Simulation summary

DFT-PBEsol run on CdZn3Se2Te2 (Pm) finished: min. optical phonon freq. at Γ (imag. as negative) = 38.18 cm-1
SevenNet-l3i5 (machine-learned potential) run on TaPt (P4/mmm) finished: min. optical phonon freq. at Γ (imag. as negative) = 96.84 cm-1
MACE-MPA-0 (machine-learned potential) run on CaPt2Ge2 (I4/mmm) finished: min. optical phonon freq. at Γ (imag. as negative) = -37.83 cm-1
MACE-MPA-0 (machine-learned potential) run on InScO3 (Imma) finished: min. optical phonon freq. at Γ (imag. as negative) = 48.34 cm-1
MACE-MPA-0 (machine-learned potential) run on Nb3PtN (Pmmm) finished: min. optical phonon freq. at Γ (imag. as negative) = 72.92 cm-1
r2SCAN+D3(BJ) run on ZrTiTe4 (P2/m) finished: min. optical phonon freq. at Γ (imag. as negative) = 75.21 cm-1
DFT-PBEsol run on In6P4SbAs (Cm), +3% biaxial strain in the (010) plane finished: min. optical phonon freq. at Γ (imag. as negative) = 35.49 cm-1
PET-OMat-S (machine-learned potential) run on CaSn2 (P-3m1) finished: min. optical phonon freq. at Γ (imag. as negative) = 118.2 cm-1
rigid-ion Morse (force field) run on K2NiF4-type dicalcium silicate finished: min. optical phonon freq. at Γ (imag. as negative) = 184.6 cm-1
DFT-r2SCAN run on Zr4V4Al3Ga (Amm2) finished: min. optical phonon freq. at Γ (imag. as negative) = 53.96 cm-1
SOGGA11 run on BaSiN2 (I-42d), +1.6% biaxial strain in the (110) plane finished: min. optical phonon freq. at Γ (imag. as negative) = 72.33 cm-1, ε∞ (isotropic average) = 5.953, direction-averaged n(0) = 2.440
SevenNet-0 (machine-learned potential) run on BeZn3O4 (I-42m), at 5 GPa finished: min. optical phonon freq. at Γ (imag. as negative) = 137.6 cm-1
DFT-PBEsol run on ordered Sn0.125Si0.875 (Cm) finished: min. optical phonon freq. at Γ (imag. as negative) = 63.77 cm-1
DFT-PBEsol run on Mg4SnSe2Te3 (R3m), +2% biaxial strain in the (0001) plane, other dimensions held finished: min. optical phonon freq. at Γ (imag. as negative) = 43.11 cm-1
MACE-MPA-0 (machine-learned potential) run on cadmium pyrophosphate (C2/m), on the lattice of Co2P2O7 finished: min. optical phonon freq. at Γ (imag. as negative) = -57.15 cm-1
DFT-r2SCAN run on Mg2LaNbO6 (R3) finished: min. optical phonon freq. at Γ (imag. as negative) = 113.3 cm-1
DFT-PBEsol run on NaMg2AlS4 (I-42m) finished: min. optical phonon freq. at Γ (imag. as negative) = 107.1 cm-1, ε∞ (isotropic average) = 4.134, direction-averaged n(0) = 2.033, birefringence (ne − no) = 0.018
DFT-r2SCAN run on Hf2WN3 (Immm) finished: min. optical phonon freq. at Γ (imag. as negative) = -115.8 cm-1
DFT-r2SCAN run on Ni3S (Cmcm), on the lattice of Pd3S finished: min. optical phonon freq. at Γ (imag. as negative) = -54.84 cm-1
Stillinger-Weber (force field) run on CdHg2ZnTe4 (P-4m2) finished: min. optical phonon freq. at Γ (imag. as negative) = 36.81 cm-1
DFT-PBEsol run on YSc2InN4 (P4mm) finished: min. optical phonon freq. at Γ (imag. as negative) = 107.7 cm-1
DFT-PBEsol run on BaAs2B2O7 (R32), on the lattice of BaSb2B2O7 finished: min. optical phonon freq. at Γ (imag. as negative) = 60.52 cm-1, ε∞ (isotropic average) = 3.583, direction-averaged n(0) = 1.893, birefringence (ne − no) = -0.148
DFT-PBEsol run on MgLaCo2P2 (P-3m1) finished: min. optical phonon freq. at Γ (imag. as negative) = 111.2 cm-1
DFT (LDA) run on Sc2AgSn (Fm-3m) finished: min. optical phonon freq. at Γ (imag. as negative) = 86.79 cm-1